When W_Al substitution at the (101)[010] STGB in θ-CuAl2 (areal solute density 1.08 atoms/nm²) is calculated with RPBE (remark: not checked against measurements; a lower structure of the clean boundary exists), the segregation energy from the same sort of site in bulk CuAl2 (negative if bound) at the most stable site is -0.19 eV.